1. Si-N cleavage reaction in silicon nitride wet etching by aqueous HF$_{2}$⁻ (model cluster Si(NH$_{2}$)$_{3}$-NH$_{2}$), no additional explicit waters, 1 M etchant, associative pathway: LC-ωPBE-D3(BJ)/SMD//B3LYP-D4 (remark: this method missed its lab check; with so few waters the barrier may be far off; ωB97M-V's Si-N barriers are far below those from measured etch rates) Gibbs energy of activation at 25 °C taken as the largest increase from the reactants or any preceding minimum 70.3 kJ mol⁻¹, base-10 logarithm of the per-bond Eyring rate in s⁻¹ at 25 °C and an etchant concentration of 1 mol L⁻¹ 0.5
2. Si–Si bond-breaking reaction of OH⁻ with SiH$_{3}$-SiH$_{3}$, a cluster model for silicon, in water, 6 additional explicit water molecules, 1 M etchant, associative mechanism: PBE0-D3(BJ)/SMD//B3LYP-D4 (remark: this method missed its lab check) Gibbs energy of activation at 25 °C taken as the largest increase from the reactants or any preceding minimum 49.3 kJ mol⁻¹, base-10 logarithm of the per-bond Eyring rate in s⁻¹ at 25 °C and an etchant concentration of 1 mol L⁻¹ 4.2
3. nucleophilic cleavage of the Si–Cl bond in Si(SiH$_{3}$)$_{3}$–Cl (a cluster model for Si following a halogen etch) by the F⁻ anion in aqueous media, 1 explicit waters beyond the reactants, c(etchant) = 1 mol/L, associative: LC-ωPBE-D3(BJ)/SMD//B3LYP-D4 (remark: this method missed its lab check; rough, as its top isn't a saddle; with so few waters the barrier may be far off) Gibbs energy of activation at 25 °C taken as the largest increase from the reactants or any preceding minimum 27.9 kJ mol⁻¹, base-10 logarithm of the per-bond Eyring rate in s⁻¹ at 25 °C and an etchant concentration of 1 mol L⁻¹ 7.9
4. the aqueous cleavage of the Si-N bond of Si(CH2SiH3)(OH)2-NHSiH3 (a cluster model of SiCN) by HF2⁻ with NH4⁺, 3 further explicit waters, etchant at 1 mol/L, its parts already together, associative path: ωB97M-V/SMD//B3LYP-D4 (remark: this method missed its lab check; ωB97M-V's Si-N barriers are far below those from measured etch rates) Gibbs energy of activation at 25 °C taken as the largest increase from the reactants or any preceding minimum 57.6 kJ mol⁻¹, log10 k (Eyring, per bond, k in s⁻¹, 25 °C, 1 M preassociated etchant) 2.7
5. rupture of the Si–O linkage of Si(OSiH$_{3}$)(OH)$_{2}$-OH (a molecular model of SiO$_{2}$) on attack by HF together with H$_{3}$PO$_{4}$ in water, 3 additional explicit water molecules, 1 M preassociated etchant, associative pathway: r2SCAN-D4/SMD//B3LYP-D4 (remark: this method missed its lab check) Gibbs energy of activation at 25 °C taken as the largest increase from the reactants or any preceding minimum 46.0 kJ mol⁻¹, log10 k (Eyring, per bond, k in s⁻¹, 25 °C, 1 M preassociated etchant) 4.7
6. oxalic-acid wet-etch step that breaks the Zn-O bond of Zn(OH)(H$_{2}$O)$_{2}$-OSn(OH)$_{3}$ in water (cluster model of an IGZO- or ITO-type oxide of In, Ga, Zn or Sn), explicit solvation by 3 further H2O, 1 mol dm⁻³ etchant, mechanism in which the metal first coordinates the new ligand: LC-ωPBE-D3(BJ)/SMD//B3LYP-D4 (remark: this method missed its lab check; the metal has fewer neighbors than in many solids, so may react far more easily than its film; the metal may hold too few waters; ωB97M-V's barriers on metals are below measured ones; forms with a further bridge, which can be much lower, were left out) Gibbs energy of activation at 25 °C taken as the largest increase from the reactants or any preceding minimum 13.2 kJ mol⁻¹, base-10 logarithm of the per-bond Eyring rate in s⁻¹ at 25 °C and an etchant concentration of 1 mol L⁻¹ 10.5
7. H$_{3}$O⁺-mediated Ga–N bond hydrolysis in Ga(OH)$_{2}$(H$_{2}$O)–NH$_{2}$ (GaN cluster model) in aqueous solution, with 3 extra water molecules treated explicitly, 1 mol L⁻¹ etchant, via hydrolysis: PBE0-D3(BJ)/SMD//B3LYP-D4 (remark: this method missed its lab check; the metal has fewer neighbors than in many solids, so may react far more easily than its film; the metal may hold too few waters; ωB97M-V's barriers on metals are below measured ones) Gibbs energy of activation at 25 °C taken as the largest increase from the reactants or any preceding minimum 56.4 kJ mol⁻¹, base-10 logarithm of the per-bond Eyring rate in s⁻¹ at 25 °C and an etchant concentration of 1 mol L⁻¹ 2.9
8. solution-phase (water) cleavage of Ge-H in cluster Ge(SiH$_{3}$)$_{3}$-H representing SiGe, by H2O aided by NH$_{3}$, 3 extra explicit H2O, [etchant] = 1 M, direct route, no adduct: LC-ωPBE-D3(BJ)/SMD//B3LYP-D4 (remark: this method missed its lab check; ωB97M-V's barriers for Ge and SiGe are far above those from measured etch rates) Gibbs energy of activation at 25 °C taken as the largest increase from the reactants or any preceding minimum 144.9 kJ mol⁻¹, base-10 logarithm of the per-bond Eyring rate in s⁻¹ at 25 °C and an etchant concentration of 1 mol L⁻¹ -12.6